According to SevenNet-0 (machine-learned potential), a neutral S-on-Se antisite (site 2 of 3) in TaPt2S3Se3 (P3m1) (36-atom cell, from the pure elements) (remark: doubtful: it includes the strain energy of another functional's geometry) has a formation energy of -0.3 eV.

At the MACE-MPA-0 (machine-learned potential) level, Pb6SnS7 (R-3) shows an elastic stiffness constant C44 of 36.48 GPa and an isotropic Poisson ratio (VRH) of 0.291.

According to LDA, the (11-20) surface of La2AgSi3 (P-6m2) (8.4 Å film) (remark: doubtful: it includes the strain energy of another functional's geometry) has a surface formation energy of 1.2 J/m2.

At the HSE06 level, KAuC2(110) (P4/mmm) (9.0 Å film) shows an E_vac − E_VBM of 5.5 eV.

According to HSE06, the neutral Ga vacancy (6-fold site) in Y3Cu2Ga7 (R-3m) (48-atom cell) has a mean density of states in a window of roughly ±0.4 eV centred on EF of 0.318 states/eV per atom.

According to HSE06, neutral Ta on the Nb site in TaNbC (P3m1) (27-atom cell) has a mean density of states in a window of roughly ±0.4 eV centred on EF of 0.189 states/eV per atom.

According to PBEsol, a neutral W-on-Cr antisite (next to 8 Cr) in WCr3 (Fm-3m) (32-atom cell) has a DOS spin polarization near EF of -1.09 % and a highest spin magnetic moment among all atomic sites of 0.209 μ_B.

At the AM05 level, a neutral Sr vacancy in Sr2CaZn9 (C2/m) (36-atom cell, from the pure elements) (remark: doubtful: it includes the strain energy of another functional's geometry) shows a formation energy of 2.7 eV.

At the r2SCAN level, the neutral Cu vacancy in SrCuSi3 (I4mm) (25-atom cell) shows a mean density of states in a window of roughly ±0.4 eV centred on EF of 0.255 states/eV per atom.

At the PBEsol level, rhodium monoboride (P63/mmc) shows a mean density of states in a window of roughly ±0.4 eV centred on EF of 0.131 states/eV per atom.

According to HSE06, substitutional Cl on the S site in Sc4PSe2S (P2/m) (1 in 4) has a substitution energy E_sub of 1.9 eV.

At the HSE06 level, ScHfIrCu(110) (F-43m) (9.1 Å film) shows a work function of 3.8 eV.

At the AM05 level, substitutional Sb on the Se site (site 2 of 3) in Cd7Se3Te4 (P1) (1 in 6) shows a theoretical largest spacing between adjacent energy levels near the Fermi level of 0.373 eV and a theoretical HOMO-LUMO gap of 0.000 eV.

At the GLLB-SC level, Sn2PtS4Se2 (Cm) shows a theoretical smallest direct gap of 2.151 eV.

According to vdW-DF2, substitutional Ru on the vanadium site in cubic zirconium vanadate (Pa-3) (1 in 8) has a theoretical largest spacing between adjacent energy levels near the Fermi level of 1.326 eV and a theoretical HOMO-LUMO gap of 0.000 eV. Measurements on undoped ZrV2O7 (Pa-3) find an optical gap of 2.05 eV (ceramic, 298 K, UV-vis absorption).

According to PBEsol, H substituting for O (site 5 of 5) in alpha-NiMoO4 (C2/m) (1 in 16) has a substitution energy E_sub of 3.4 eV.